DFT results

r2SCAN gives the silicon-silicon pair (Si_{Hf}–Si_{Hf}) in monoclinic HfO2 (charge -2, atom: O with 1 Si at 1.66 Å and 2 Hf at 2.30 to 2.39 Å, 1.7 Å from the defect) a ground-state q_Bader(O) of -1.51 e and a shift in the QTAIM atomic charge of O from its value in the defect-free crystal of -0.16 e.
r2SCAN gives an O atom (bonded to 1 In and 2 Ga at 1.88 to 2.11 Å) in a-InGaO (In:Ga = 2:1) (melt-quench model no. 3, without defects) (remark: such values missed their lab check; a learned potential made the glass) a ¹⁷O quadrupolar coupling constant C_Q of 4.54 MHz and an asymmetry parameter η of the electric field gradient tensor of 0.31.
RPBE//rev-vdW-DF2 predicts that the reaction Al(CH3CH(CH2)CH3)3* → Al(CH3CH(CH2)CH3)2* + CH3CH(CH2)CH3* on Al-terminated RuAl(100) precovered with 1.9 acac per nm² (1.61 nm² cell, acac: acetylacetonate) (remark: the barrier may be too high, as the path starts above the reactants' lowest state; any barrier to entering the layer is left out; only an estimate, as no saddle converged) has an ETS relative to the gas-phase reactant of 2.60 eV.
r2SCAN predicts that Si-site Cu at the symmetric tilt grain boundary with (114) boundary plane and [1-10] tilt axis in C11b MoSi2 (preferred segregation site, areal solute density 1/0.81 nm⁻²) has a nearest Si neighbour distance from the Cu solute of 2.21 Å, a nearest Mo neighbour distance from the Cu solute of 2.60 Å, a Bader partial charge of the Cu impurity atom of -0.45 e and a Voronoi volume of the Cu solute of 12.9 Å3.
HSE06 gives a ruthenium-on-zirconium substitution in monoclinic O2Zr (No. 14) (charge -3, spin 1/2, about C1 symmetry, nucleus: O with 1 Ru at 1.98 Å and 2 Zr at 1.98 to 2.08 Å, 1.98 Å from the atom with the most spin) (remark: this charge is never the stable one) a ¹⁷O A-tensor eigenvalue of smallest magnitude of 6.79 MHz, a ¹⁷O A-tensor eigenvalue of intermediate magnitude of 8.42 MHz, a ¹⁷O A-tensor eigenvalue of largest magnitude of -20.1 MHz and a core contribution to the ¹⁷O Fermi contact term of 6.20 MHz.
rev-vdW-DF2 predicts that ScCp3 adsorbed on Al/Sc-terminated Al3Sc(111) precovered with 2.5 (Cp) per nm² (2.03 nm² surface supercell) (remark: the surface itself rearranges; an adsorbed state may be short-lived) has a minimum adsorbate–surface C–Sc distance of 2.49 Å, a maximum Sc–C bond distance in the adsorbate of 2.59 Å and a maximum C–C bond distance in the adsorbate of 1.45 Å.
RPBE ΔSCF on r2SCAN+rVV10 geometries gives a Cl atom (bonded to 2 Al of the surface) of reacted ClF3 (split into Cl (on Al) and 3 × F (on Al)) on uncovered (111) face of aluminum (0.91 nm⁻² coverage) (remark: not checked against measurements; other products may be lower) a shift in Cl 2p3/2 core ionisation energy (binding energy plus adsorbate-free surface work function) relative to chlorine attached to 3 F in ClF3 gas of -9.26 eV.
RPBE predicts that B2H6 adsorbed on bare θ-TaN(0001), ending in Ta (coverage 1.12 per nm², reacted: split into BH (on Ta), 3 × H (on Ta) and BH2 (on Ta), 5 B-H bonds opened) (remark: the same calculation in r2SCAN+rVV10 missed its lab check; the surface is metastable, as it has a lower form) has a reaction energy for chemisorption from the gas, with reaction at the surface (negative = exothermic) of -5.24 eV.
r2SCAN+rVV10 predicts that wurtzite Al0.67Sc0.33N with 4.17% Ca and 4.17% Hf on the cation sublattice (cell and ions relaxed to zero stress, single Al28Sc16Hf2Ca2N48 SQS cell) has an effective CN of Al of 4.0, an average bond length of Al of 1.913 Å, an effective CN of Sc of 4.0, an average bond length of Sc of 2.080 Å, an effective CN of Hf of 4.1 and an average bond length of Hf of 2.061 Å.
r2SCAN+rVV10 gives HfS2 (No. 164) (1T, shear along [2-1-10] on (0001), with the other stress components fully relaxed) (remark: the indices depend on the axes' setting, which may be turned 180° about c from the usual one) a gap between the layers (at 8.4% shear strain) of 3.073 Å, a gap between the layers (at 9.5% shear strain) of 3.084 Å, a gap between the layers (at 10.5% shear strain) of 3.099 Å and a gap between the layers (at 14% shear strain) of 3.137 Å.
PBE0-D3(BJ)/SMD//B3LYP-D4 predicts that the H3O⁺-mediated oxidation of the Si-Si linkage of cluster SiH(SiH3)2-SiH3 (silicon model) by H2O2 in H2O (microsolvated by 3 additional waters, 1 M etchant with its components preassociated, oxidation in a single step) (remark: this method missed its lab check; the change with temperature is unreliable) has a log₁₀(k_TST/s⁻¹) per bond (80 °C, [preassociated etchant] = 1 M) of -7.5.
r2SCAN gives an O atom (bonded to 1 In, 2 Ga and 1 Zn; 3.38 Å from the defect) at an O vacancy with one H 4.1 Å away (charge -1; as H on metal; the missing O was bonded to 2 Ga and 1 Zn; the metals nearest to the vacant site are In at 2.0 Å, In at 2.1 Å, In at 2.4 Å, Ga at 2.8 Å and Ga at 3.5 Å) in InGaZnO4 (amorphous) (remark: such values missed their lab check; a learned potential made the glass; it may ionize in a larger cell; metals trap two of the electrons, and in HSE06 such forms are almost never as stable as charge +1) a ¹⁷O quadrupolar coupling constant C_Q of -2.12 MHz and an asymmetry parameter η of the electric field gradient tensor of 0.79.
rev-vdW-DF2 with HSE06 band edges predicts that a rhodium-on-gallium substitution in ordered Ga0.75Al0.25P (No. 215) (ordered alloy, chemical potentials referenced to the elemental phases) (remark: a lower state may be missing; not checked against measurements) has a defect formation enthalpy with the Fermi energy at midgap of 1.72 eV and a most stable charge state with the Fermi level at midgap of 0.00 e.
HSE06 predicts that substitutional osmium in diamond (C) (charge -1, spin 1/2, about C3v symmetry, nucleus: C with 4 C at 1.52 to 1.55 Å, 4.03 Å from the atom with the most spin, mean of 3 alike) has a smallest-magnitude principal value of the ¹³C hyperfine tensor of 22.9 MHz, an intermediate-magnitude principal value of the ¹³C hyperfine tensor of 23.1 MHz, a ¹³C hyperfine tensor eigenvalue with the largest absolute value of 27.2 MHz and a core-polarization contribution to the ¹³C isotropic hyperfine coupling constant of -0.96 MHz.
RPBE//rev-vdW-DF2 gives the formation of AlH3* and N(CH3)3* from AlH3(N(CH3)3)* on the NiAl(100) surface terminated by Al atoms (remark: this method puts whole depositions too far uphill) a reaction energy at infinite separation of the adsorbed species of 0.30 eV.
r2SCAN+rVV10 gives Ge/Sn co-substituted Pca2₁ ZrO2 (Ge on 6.25% of cation sites, Sn on 6.25% of cation sites) (zero stress, single Zr28Ge2Sn2O64 SQS, homogeneous polarization switching via the tetragonal phase) a mean distance moved by the anions relative to the cations of 0.429 Å and an anion effective charge Z_eff averaged over its displacement of -1.93 e.
r2SCAN+rVV10 predicts that one Cl atom on free-standing graphene with a divacancy whose 4 rim atoms each carry one H (remark: the atom probably desorbs more easily than it passes) has a ΔZPE of the barrier for passing through the sheet, from the landing site of 0.02 eV.
r2SCAN+rVV10 predicts that a single W adatom on a bare wurtzite ZnO (10-10) slab (remark: a lower site may have been missed) has a nearest-neighbour distance to O at the saddle point for the most facile hop of 1.88 Å, a transition-state height above the clean surface's topmost atom, for the lowest-barrier hop of 1.36 Å, a net atomic charge from Bader analysis at the saddle of the easiest hop of 0.78 e and an absolute Hirshfeld spin moment of the adatom at the saddle point of the easiest hop of 3.28 μ_B.
DD-PBE0 on HSE06 geometries gives a vanadium-on-silicon substitution in N2OSi2 (No. 36) (charge 0, spin 1/2, about C1 symmetry, nucleus: N with 2 Si at 1.71 to 1.72 Å and 1 V at 1.84 Å, 1.84 Å from the atom with the most spin) (remark: the sign means little, as η is near 1) a ¹⁴N nuclear quadrupole coupling constant of 0.71 MHz.
rev-vdW-DF2 predicts that the forward step dmap* + CH3CH2OH* → Hdmap* + CH3CH2O* on nickel(111) (Hdmap: 1-dimethylamino-2-propanol, dmap: 1-dimethylamino-2-propoxide) (remark: this method missed its lab check; the saddle has no imaginary mode on a rigid slab) has an activation energy relative to the separately adsorbed reactants of 0.40 eV.
r2SCAN gives As impurity at the coincidence-matched Cu(111)/Ta(110) (bcc) heterointerface (one solute atom per 0.78 nm², with Ta strained 3.1% and -2.7% to fit a 14:10 surface-cell match at 10.2° rotation) (remark: this method missed its lab check; an idealized interface, with no sites tried inside the Ta; the conductor would break within itself first) a Rice-Wang embrittlement energy per solute atom, signed negative for embrittlers and positive for cohesion enhancers, solute ending up on the Cu fracture surface of -0.64 eV and an areal change in interface separation energy caused by the solute, solute left on the Cu surface of -0.13 J/m².
PBEsol on HSE06 geometries predicts that the fluorine-scandium pair (F_{i}–Sc_{Si}) in 4H-CSi (No. 186) (4H polytype, charge -1, spin 1/2, on the quasi-cubic site of Si, about C1 symmetry, nucleus: Si with 4 C at 1.87 to 1.89 Å, 4.38 Å from the atom with the most spin) (remark: this charge is never the stable one) has a Voronoi atomic spin population ρ of 0.017 electrons.
HSE06 predicts that the vacancy-silicon pair (V_{P}–Si_{Ga}) in zinc-blende GaP (charge -1, spin 1/2, about C1 symmetry, nucleus: Ga with 4 P at 2.35 to 2.37 Å, 4.0 Å from the atom with the most spin) (remark: a lower, rearranged state exists; the isotropic part lacks core polarization) has a ⁶⁹Ga isotropic hyperfine coupling of 102 MHz and a ⁶⁹Ga anisotropic hyperfine parameter b (A∥ = a + 2b) of 6.24 MHz.
HSE06 gives Ni migration by the interstitial mechanism in alpha-quartz GeO2 (P3121) (path: the lowest for long-range travel along one line, charge +2) (remark: a rival form or path lies close; the supercell may bias an open shell's anisotropy; not checked against measurements) a lowest eigenvalue of the saddle-point elastic dipole tensor relative to the orientation-averaged ground state (positive for lattice expansion) of -0.8 eV, an intermediate principal value of the saddle-point elastic dipole tensor relative to the orientation-averaged ground state (positive = expansive) of -0.5 eV and a largest principal value of the saddle-point elastic dipole tensor relative to the orientationally averaged ground-state dipole tensor (positive for lattice expansion) of 3.4 eV.
r2SCAN gives V_As at the Ga core of the perfect 60° dislocation in AsGa (No. 216) (Burgers vector 1/2⟨110⟩, line along ⟨110⟩, glide plane (111), core structure: glide set, with a 5/7 ring and a single period, one defect per 16.0 Å of line) (remark: this method missed its lab check in Si; includes the potential of a charged line, which depends on the cell) a segregation energy from the bulk (charge state +1) to the dislocation core (charge state -1), Fermi level at mid-gap, sign chosen so that positive means attraction of 2.02 eV, a dislocation binding energy of the defect with charge +1, positive if attractive of 1.39 eV and a dislocation binding energy of the defect with charge -1, positive if attractive of 2.20 eV.
LAK on r2SCAN geometries gives an O atom (bonded to 1 Ga and 3 Zn; 3.57 Å from the defect) at interstitial H (charge +1; as a hydroxyl; nearest metals Zn at 2.3 Å, Ga at 2.6 Å, Ga at 2.7 Å, In at 2.9 Å and Zn at 2.9 Å) in amorphous mixed oxide of indium, gallium and zinc in the atomic proportions 1:1:4 (remark: such values missed their lab check; a learned potential made the glass; the sign means little, as η is near 1) a ¹⁷O quadrupolar coupling constant C_Q of 3.32 MHz.
r2SCAN ΔSCF gives an In atom (with a share of the trapped electrons; neighbours O at 2.11, 2.23, 2.24, 2.25 and 2.41 Å; nearest metal In at 2.93 Å; 1.97 Å from the defect) at an O vacancy (charge 0; the missing O was bonded to 2 In and 1 Ga; nearest metals In at 1.5 Å, In at 2.0 Å, Ga at 2.1 Å, Ga at 3.2 Å and Zn at 3.4 Å) in amorphous mixed oxide of indium, gallium and zinc in the atomic proportions 2:1:2 (remark: not checked against measurements; a learned potential made the glass) a ΔBE(In 3d) relative to the In mean in the defect-free film of -0.44 eV.
optB88-vdW//rev-vdW-DF2 gives the elementary step CH3CHNCH3* → CH3CNCH3* + H* on the Al/Cu-terminated θ-CuAl2(101) surface (remark: not checked against measurements) a reaction energy at infinite separation of the adsorbed species of 0.19 eV.
rev-vdW-DF2//r2SCAN+rVV10 gives SiH2I2 on clean MgO(100) (adsorbed as the whole molecule, 0.71 per square nanometre) (remark: not checked against measurements) an adsorption energy, defined as E(adsorbate/surface) − E(surface) − E(free adsorbate) of -1.14 eV.
ωB97M-V/SMD//B3LYP-D4 predicts that the second transition state in the aqueous oxidation of the Si-Si bond of Si(OH)3-SiH2BH3⁻ (a cluster model of boron-doped silicon) by HO2⁻ (3 further explicit waters, etchant at 1 mol/L, multistep oxidation; at this point: Si-O forms, Si-Si breaks, O-O breaks and H transfer) (remark: continuum solvation is poor at so high a charge) has a Wiberg bond index (WBI) for the Si-Si bond to the departing group of 0.69, a q_IAO(central Si) of 1.55 e and a leaving Si atom charge (IAO) of 0.25 e.
PBEsol + non-self-consistent spin-orbit coupling on rescaled r2SCAN geometries predicts that a free-standing (001) nanofilm (thickness 1.23 nm) of PdSi (No. 62) (slab of 16 atomic planes cleaved to leave Si 0.73 Å above the underlying Pd plane on each face, conduction along [010] at 300 K) (remark: not checked against measurements) has a ballistic conductance per unit width G/W of 8.75 G₀/nm, a ballistic conductance per unit cross-sectional area of 0.556 ×10¹⁵ S/m², a (G_bal/A)/(G_bal/A)_bulk of 1.13 and a fraction of bulk conductivity at the same constant scattering time of 0.736.
TASK gives N on O's site near the interface of amorphous HfO2 on amorphous InGaZn4O7 (2.7 Å into the amorphous InGaZn4O7 from interface 1) (remark: one site in one model; shallow levels aren't counted; includes a wider rearrangement of the stack; a more oxidized form may be more stable; its depth differs with its charge) an equilibrium trap charge state with EF at Ev of a-InGaZn4O7 of 5 e.